DFT results

An O atom (bonded to 2 In and 1 Ga; 2.82 Å from the defect) at an O vacancy holding one H (charge +1; as H on metal; the missing O was bonded to 4 In; nearest metals In at 2.0 Å, In at 2.2 Å, In at 2.4 Å, In at 2.6 Å and In at 3.3 Å) in a-InGaO (In:Ga = 3:1) was studied in HSE06 on r²SCAN geometries (remark: such values missed their lab check; a learned potential made the glass), where its quadrupole coupling C_Q of ¹⁷O equals 3.91 MHz.
An O atom (bonded to 2 In and 1 Zn; 3.71 Å from the defect) at an O vacancy (charge 0; the missing O was bonded to 1 In and 3 Zn; nearest metals In at 1.8 Å, Zn at 1.9 Å, Zn at 2.1 Å, Zn at 2.7 Å and Zn at 3.7 Å) in amorphous indium gallium zinc oxide with an atomic ratio of In:Ga:Zn = 5:1:6 was studied in r²SCAN (remark: such values missed their lab check; a learned potential made the glass; the sign means little, as η is near 1), where its quadrupole coupling C_Q of ¹⁷O equals -4.66 MHz and its field-gradient asymmetry η equals 0.92.
SiH3Cl* dissociation to SiH2Cl* + H* on the Ni/Si termination of NiSi(111), Cp-precovered at 1.9 nm⁻² (surface cell area 1.54 nm²) was studied in optB88-vdW//rev-vdW-DF2 (remark: the same calculation in rev-vdW-DF2 missed its lab check on clean surfaces' barriers; an adsorbed state may be short-lived; the surface itself rearranges), where its activation barrier from the adsorbed reactant equals 0.27 eV.
Within rev-vdW-DF2, adsorbed SiFCH3 on Co/Si-terminated CoSi2(110) is found to have a net Bader charge on the adsorbate of 0.20 e, a work function change on adsorption (one adsorbate per 1.21 nm²) of -0.23 eV and a highest harmonic wavenumber of the adsorbate of 3037 cm-1.